Q: What does B3LYP-D4/C-PCM with 12 explicit outer waters give for [In(OH)4(H2O)]⁻(aq) (trigonal-bipyramidal geometry, singlet state)?
A: The average In–O distance to the hydroxo ligands is 2.109 angstrom, the mean In–O(water) bond distance is 2.388 angstrom, the average number of solute–outer water hydrogen bonds with the solute as donor is 5 and the average number of H-bonds accepted from outer-shell waters is 7.5.